Relaxed structures from a DFT study of these cases:
- Nb in place of one Si atom in the top plane of the Si-terminated PtSi(011) surface; axes b < a < c
- Nb in place of one Si atom 1.9 Å below the Si-terminated PtSi(011) surface; axes b < a < c
- Nb in place of one Si atom 3.1 Å below the Si-terminated PtSi(011) surface; axes b < a < c
- Nb in place of one Si atom 5.1 Å below the Si-terminated PtSi(011) surface; axes b < a < c

They can include metastable forms, forms that only their symmetry keeps from distorting, and reference structures, such as a clean host or a free molecule. Many lattices were held, and may come from another functional. Learned potentials proposed many of the starting structures, and made any amorphous part.

A slab (1 Nb, 32 Pt and 31 Si atoms), relaxed in rev-vdW-DF2 with the first 20 atoms held:
64
Lattice="8.9815 0 0 -1.863 8.7861 0 0 0 24.9" pbc="T T F"
Si 0.197 2.176 5.5
Si 5.962 3.749 5.5
Si 3.756 6.569 5.5
Si 0.54 8.143 5.5
Pt 2.426 1.629 6.359
Pt 6.959 1.682 6.359
Pt 5.985 6.022 6.359
Pt 1.537 6.075 6.359
Pt -0.69 4.241 6.709
Pt 3.758 4.189 6.709
Pt -1.664 8.582 6.709
Pt 2.869 8.634 6.709
Si 4.755 2.121 7.567
Si 1.539 3.695 7.567
Si -0.667 6.514 7.567
Si 5.098 8.088 7.567
Si 1.659 0.991 8.597
Si 7.425 2.565 8.597
Si 5.218 5.384 8.597
Si 2.002 6.958 8.597
Pt 3.859 0.46 9.519
Pt 8.394 0.521 9.502
Pt 2.971 4.906 9.496
Pt 7.424 4.855 9.512
Pt 5.189 3.041 9.796
Pt 0.733 3.075 9.809
Pt -0.239 7.439 9.804
Pt 4.287 7.463 9.805
Si 6.166 0.954 10.641
Si 2.974 2.552 10.64
Si 0.748 5.354 10.636
Si 6.529 6.943 10.639
Si -0.145 1.423 11.725
Si 6.615 4.216 11.729
Si 3.416 5.819 11.723
Si 1.203 8.62 11.738
Pt -0.134 3.699 12.612
Pt 4.375 3.753 12.619
Pt 3.433 8.09 12.624
Pt -1.034 8.156 12.647
Pt 2.159 1.91 12.826
Pt 6.629 1.874 12.835
Pt 1.216 6.285 12.825
Pt 5.723 6.284 12.829
Si 4.407 1.439 13.746
Si 2.104 4.172 13.743
Si -1.001 5.825 13.724
Si 5.683 8.551 13.712
Si 1.201 0.332 14.938
Si 7.985 3.171 14.922
Si 4.75 4.726 14.919
Si 2.597 7.548 14.933
Pt 5.683 2.619 15.6
Pt 1.277 2.67 15.628
Pt 0.319 6.957 15.602
Pt 4.904 7.065 15.637
Pt 3.479 0.835 15.849
Pt 7.88 0.864 15.787
Pt 2.529 5.23 15.828
Pt 7.005 5.251 15.814
Si 3.516 3.144 16.78
Si 0.254 4.747 16.832
Si 5.736 0.299 16.85
Nb 7.191 7.636 16.972

A slab (1 Nb, 32 Pt and 31 Si atoms), relaxed in rev-vdW-DF2 with the first 20 atoms held:
64
Lattice="8.9815 0 0 -1.863 8.7861 0 0 0 24.9" pbc="T T F"
Si 0.197 2.176 5.5
Si 5.962 3.749 5.5
Si 3.756 6.569 5.5
Si 0.54 8.143 5.5
Pt 2.426 1.629 6.359
Pt 6.959 1.682 6.359
Pt 5.985 6.022 6.359
Pt 1.537 6.075 6.359
Pt -0.69 4.241 6.709
Pt 3.758 4.189 6.709
Pt -1.664 8.582 6.709
Pt 2.869 8.634 6.709
Si 4.755 2.121 7.567
Si 1.539 3.695 7.567
Si -0.667 6.514 7.567
Si 5.098 8.088 7.567
Si 1.659 0.991 8.597
Si 7.425 2.565 8.597
Si 5.218 5.384 8.597
Si 2.002 6.958 8.597
Pt 3.832 0.458 9.527
Pt 8.407 0.509 9.517
Pt 2.986 4.908 9.526
Pt 7.432 4.862 9.47
Pt 5.198 3.034 9.799
Pt 0.739 3.08 9.792
Pt -0.243 7.429 9.843
Pt 4.255 7.476 9.775
Si 6.163 0.944 10.6
Si 0.762 5.354 10.634
Si 6.513 6.953 10.613
Si 2.982 2.572 10.651
Si 6.63 4.268 11.704
Si -0.124 1.373 11.757
Si 3.46 5.802 11.752
Si 1.157 8.626 11.769
Pt -0.093 3.717 12.56
Pt 3.426 8.091 12.638
Pt 4.396 3.729 12.68
Pt 2.154 1.924 12.802
Pt 6.601 1.942 12.754
Pt 1.22 6.285 12.823
Pt 5.721 6.281 12.773
Pt -1.028 8.146 12.805
Si 5.627 8.669 13.649
Si 4.373 1.414 13.742
Si 2.194 4.209 13.765
Si -0.941 5.719 13.775
Si 8.045 2.889 14.732
Si 2.55 7.58 14.901
Si 4.935 4.968 14.963
Si 1.14 0.268 15.342
Nb 6.491 7.077 15.395
Pt 5.653 2.699 15.498
Pt 1.349 2.682 15.57
Pt 0.338 6.862 15.673
Pt 3.486 0.851 15.886
Pt 7.735 0.859 15.949
Pt 2.676 5.264 15.898
Pt 7.426 4.75 16.064
Pt 4.221 7.369 16.575
Si 3.597 3.182 16.743
Si 0.582 4.695 16.964
Si 5.625 0.801 17.181

A slab (1 Nb, 32 Pt and 31 Si atoms), relaxed in rev-vdW-DF2 with the first 20 atoms held:
64
Lattice="8.9815 0 0 -1.863 8.7861 0 0 0 24.9" pbc="T T F"
Si 0.197 2.176 5.5
Si 5.962 3.749 5.5
Si 3.756 6.569 5.5
Si 0.54 8.143 5.5
Pt 2.426 1.629 6.359
Pt 6.959 1.682 6.359
Pt 5.985 6.022 6.359
Pt 1.537 6.075 6.359
Pt -0.69 4.241 6.709
Pt 3.758 4.189 6.709
Pt -1.664 8.582 6.709
Pt 2.869 8.634 6.709
Si 4.755 2.121 7.567
Si 1.539 3.695 7.567
Si -0.667 6.514 7.567
Si 5.098 8.088 7.567
Si 1.659 0.991 8.597
Si 7.425 2.565 8.597
Si 5.218 5.384 8.597
Si 2.002 6.958 8.597
Pt 3.865 0.469 9.534
Pt 8.394 0.525 9.502
Pt 2.975 4.927 9.536
Pt 7.42 4.85 9.531
Pt 5.191 3.044 9.799
Pt 0.733 3.087 9.82
Pt -0.213 7.425 9.759
Pt 4.288 7.467 9.787
Si 6.148 0.94 10.633
Si 2.974 2.565 10.648
Si 6.521 6.928 10.609
Si 0.76 5.372 10.697
Si -0.151 1.469 11.722
Si 6.605 4.24 11.751
Si 3.381 5.852 11.778
Si 1.223 8.661 11.764
Pt -1.057 8.135 12.418
Pt -0.12 3.743 12.633
Pt 4.359 3.753 12.626
Pt 3.434 8.141 12.694
Pt 6.599 1.888 12.778
Pt 5.672 6.308 12.822
Pt 2.141 1.922 12.852
Pt 1.209 6.389 12.974
Si -1.047 5.834 13.684
Si 5.762 8.605 13.695
Si 4.379 1.458 13.813
Si 2.133 4.191 13.793
Si 8.115 3.126 14.928
Si 4.856 4.728 14.899
Nb -0.422 8.717 14.92
Si 2.448 7.48 15.093
Pt 1.396 2.571 15.647
Pt 5.855 2.62 15.595
Pt 4.859 7.065 15.621
Pt 8.074 0.796 15.809
Pt 7.132 5.244 15.822
Pt 2.639 5.179 15.892
Pt 3.614 0.895 16.01
Pt 0.459 6.855 16.485
Si 5.863 0.346 16.72
Si 7.072 7.482 16.843
Si 3.65 3.167 16.851
Si 0.398 4.487 16.851

A slab (1 Nb, 32 Pt and 31 Si atoms), relaxed in rev-vdW-DF2 with the first 20 atoms held:
64
Lattice="8.9815 0 0 -1.863 8.7861 0 0 0 24.9" pbc="T T F"
Si 0.197 2.176 5.5
Si 5.962 3.749 5.5
Si 3.756 6.569 5.5
Si 0.54 8.143 5.5
Pt 2.426 1.629 6.359
Pt 6.959 1.682 6.359
Pt 5.985 6.022 6.359
Pt 1.537 6.075 6.359
Pt -0.69 4.241 6.709
Pt 3.758 4.189 6.709
Pt -1.664 8.582 6.709
Pt 2.869 8.634 6.709
Si 4.755 2.121 7.567
Si 1.539 3.695 7.567
Si -0.667 6.514 7.567
Si 5.098 8.088 7.567
Si 1.659 0.991 8.597
Si 7.425 2.565 8.597
Si 5.218 5.384 8.597
Si 2.002 6.958 8.597
Pt 3.874 0.476 9.491
Pt 8.378 0.522 9.509
Pt 2.982 4.916 9.487
Pt 7.421 4.852 9.558
Pt -0.217 7.433 9.748
Pt 5.219 3.042 9.808
Pt 0.709 3.059 9.825
Pt 4.295 7.487 9.822
Si 2.989 2.58 10.576
Si 0.729 5.336 10.608
Si 6.54 6.959 10.644
Si 6.157 0.959 10.721
Si 3.372 5.843 11.725
Si 1.188 8.673 11.719
Si -0.185 1.417 11.764
Si 6.629 4.186 11.783
Pt -1.019 8.105 12.467
Pt 4.381 3.781 12.592
Pt 2.139 1.98 12.748
Pt 3.344 8.134 12.682
Pt 1.149 6.259 12.769
Pt 5.654 6.309 12.795
Pt -0.211 3.622 12.88
Pt 6.592 1.821 12.96
Si 2.065 4.186 13.737
Si -1.081 5.869 13.706
Si 4.287 1.491 13.803
Si 5.716 8.498 13.881
Nb 0.667 1.016 14.839
Si 4.609 4.754 14.864
Si 2.312 7.659 14.92
Si 7.894 3.231 15.206
Pt 4.542 7.091 15.54
Pt 0.044 7.228 15.476
Pt 5.554 2.7 15.658
Pt 2.358 5.291 15.802
Pt 6.838 5.397 15.802
Pt 3.217 0.955 15.873
Si 6.677 7.94 16.224
Pt 1.101 2.962 16.548
Si 5.606 0.344 16.716
Pt 7.743 1.388 16.781
Si 3.446 3.242 16.803
Si 0.067 5.124 16.78

A slab (1 Nb, 32 Pt and 31 Si atoms), relaxed in rev-vdW-DF2 with the first 20 atoms held:
64
Lattice="8.9815 0 0 -1.863 8.7861 0 0 0 24.9" pbc="T T F"
Si 0.197 2.176 5.5
Si 5.962 3.749 5.5
Si 3.756 6.569 5.5
Si 0.54 8.143 5.5
Pt 2.426 1.629 6.359
Pt 6.959 1.682 6.359
Pt 5.985 6.022 6.359
Pt 1.537 6.075 6.359
Pt -0.69 4.241 6.709
Pt 3.758 4.189 6.709
Pt -1.664 8.582 6.709
Pt 2.869 8.634 6.709
Si 4.755 2.121 7.567
Si 1.539 3.695 7.567
Si -0.667 6.514 7.567
Si 5.098 8.088 7.567
Si 1.659 0.991 8.597
Si 7.425 2.565 8.597
Si 5.218 5.384 8.597
Si 2.002 6.958 8.597
Pt 3.862 0.474 9.497
Pt 8.376 0.524 9.517
Pt 2.993 4.906 9.511
Pt 7.412 4.851 9.547
Pt 5.212 3.034 9.812
Pt 0.72 3.066 9.797
Pt -0.227 7.44 9.771
Pt 4.288 7.483 9.784
Si 2.993 2.58 10.611
Si 0.755 5.354 10.591
Si 6.527 6.949 10.632
Si 6.13 0.948 10.7
Si 3.437 5.783 11.744
Si -0.24 1.433 11.751
Si 6.577 4.195 11.776
Si 1.239 8.711 11.767
Pt -1.038 8.145 12.516
Pt -0.173 3.73 12.598
Pt 3.412 8.068 12.589
Pt 2.057 1.959 12.69
Pt 4.369 3.706 12.713
Pt 1.202 6.272 12.742
Pt 5.698 6.296 12.82
Pt 6.553 1.836 12.884
Si 2.164 4.209 13.718
Si -0.999 5.879 13.662
Si 5.679 8.555 13.735
Nb 3.992 1.216 14.45
Si 1.269 0.366 14.818
Si 8.167 3.208 14.933
Si 4.936 4.805 14.936
Si 2.796 7.552 14.926
Pt 1.48 2.658 15.533
Pt 0.479 7.13 15.468
Pt 5.874 2.717 15.565
Pt 8.053 0.859 15.794
Pt 2.682 5.27 15.836
Pt 7.258 5.325 15.822
Pt 5.02 7.079 15.776
Si 5.639 0.439 16.535
Si 3.699 3.123 16.75
Si 0.48 4.801 16.759
Si 7.296 7.635 16.789
Pt 3.28 0.802 16.925

A slab (1 Nb, 32 Pt and 31 Si atoms), relaxed in rev-vdW-DF2 with the first 20 atoms held:
64
Lattice="8.9815 0 0 -1.863 8.7861 0 0 0 24.9" pbc="T T F"
Si 0.197 2.176 5.5
Si 5.962 3.749 5.5
Si 3.756 6.569 5.5
Si 0.54 8.143 5.5
Pt 2.426 1.629 6.359
Pt 6.959 1.682 6.359
Pt 5.985 6.022 6.359
Pt 1.537 6.075 6.359
Pt -0.69 4.241 6.709
Pt 3.758 4.189 6.709
Pt -1.664 8.582 6.709
Pt 2.869 8.634 6.709
Si 4.755 2.121 7.567
Si 1.539 3.695 7.567
Si -0.667 6.514 7.567
Si 5.098 8.088 7.567
Si 1.659 0.991 8.597
Si 7.425 2.565 8.597
Si 5.218 5.384 8.597
Si 2.002 6.958 8.597
Pt 3.873 0.465 9.476
Pt 8.382 0.507 9.492
Pt 2.992 4.918 9.519
Pt 7.427 4.862 9.516
Pt 0.729 3.072 9.788
Pt 5.212 3.051 9.808
Pt -0.221 7.436 9.81
Pt 4.274 7.482 9.827
Si 2.997 2.569 10.561
Si 0.761 5.346 10.631
Si 6.536 6.963 10.625
Si 6.136 0.959 10.675
Si -0.238 1.347 11.734
Si 6.644 4.266 11.743
Si 1.205 8.639 11.732
Si 3.453 5.833 11.755
Pt 1.991 1.932 12.579
Pt -0.191 3.694 12.634
Pt 4.492 3.785 12.683
Pt -0.998 8.086 12.66
Pt 3.378 8.129 12.734
Pt 1.241 6.195 12.814
Pt 5.724 6.363 12.796
Pt 6.599 1.87 12.877
Si 2.205 4.103 13.68
Si -1.01 5.798 13.725
Si 5.675 8.554 13.784
Nb 4.128 1.463 13.974
Si 1.291 0.174 14.974
Si 8.072 2.988 14.957
Si 4.88 4.505 15.001
Si 2.678 7.442 15.047
Pt 1.464 2.511 15.484
Pt 0.387 6.832 15.63
Pt 4.948 6.88 15.686
Pt 5.848 2.404 15.84
Pt 2.628 5.096 15.823
Pt 7.129 5.084 15.82
Pt 8.048 0.693 15.891
Pt 3.496 0.572 16.252
Si 0.411 4.549 16.766
Si 7.176 7.368 16.808
Si 5.851 0.12 16.939
Si 3.578 3.013 16.887

A slab (1 Nb, 32 Pt and 31 Si atoms), relaxed in rev-vdW-DF2 with the first 20 atoms held:
64
Lattice="8.9815 0 0 -1.863 8.7861 0 0 0 24.9" pbc="T T F"
Si 0.197 2.176 5.5
Si 5.962 3.749 5.5
Si 3.756 6.569 5.5
Si 0.54 8.143 5.5
Pt 2.426 1.629 6.359
Pt 6.959 1.682 6.359
Pt 5.985 6.022 6.359
Pt 1.537 6.075 6.359
Pt -0.69 4.241 6.709
Pt 3.758 4.189 6.709
Pt -1.664 8.582 6.709
Pt 2.869 8.634 6.709
Si 4.755 2.121 7.567
Si 1.539 3.695 7.567
Si -0.667 6.514 7.567
Si 5.098 8.088 7.567
Si 1.659 0.991 8.597
Si 7.425 2.565 8.597
Si 5.218 5.384 8.597
Si 2.002 6.958 8.597
Pt 3.87 0.505 9.321
Pt 8.392 0.498 9.528
Pt 7.435 4.871 9.513
Pt 2.988 4.908 9.55
Pt 0.745 3.093 9.781
Pt 5.206 3.061 9.821
Pt -0.226 7.443 9.808
Pt 4.234 7.466 9.878
Si 6.195 0.981 10.635
Si 2.974 2.515 10.638
Si 0.764 5.375 10.653
Si 6.533 6.921 10.653
Si 6.703 4.143 11.75
Si -0.057 1.34 11.752
Si 3.488 5.814 11.811
Nb 1.647 8.561 11.752
Pt -0.875 8.069 12.627
Pt -0.056 3.59 12.657
Pt 4.461 3.724 12.689
Pt 2.256 1.813 12.849
Pt 6.679 1.791 12.844
Pt 1.238 6.133 12.853
Pt 5.873 6.206 12.858
Pt 3.615 7.851 13.198
Si 2.192 4.068 13.798
Si -0.929 5.725 13.783
Si 5.894 8.52 13.768
Si 4.492 1.343 13.866
Si 8.072 3.009 14.937
Si 1.343 0.181 14.961
Si 4.837 4.594 14.99
Si 2.616 7.379 15.312
Pt 1.365 2.517 15.663
Pt 5.801 2.46 15.68
Pt 4.978 6.937 15.653
Pt 0.34 6.827 15.767
Pt 8.075 0.72 15.888
Pt 2.587 5.048 15.943
Pt 7.107 5.091 15.864
Pt 3.532 0.728 15.994
Si 0.339 4.491 16.848
Si 5.873 0.224 16.894
Si 3.601 3.012 16.907
Si 7.138 7.411 16.866
